monoclinic intermetallic MgPd$_{4}$Ag (C2/m) by r²SCAN → ρ × λ (worst axis) 16.7 ×10⁻¹⁶ Ω m²